{"compound": "LiNbO3-type GeO3Zn", "space_group": "R3c, No. 161", "method": "MACE-MPA-0+D3(BJ) (machine-learned potential)", "formation energy per atom [eV per atom]": -1.71}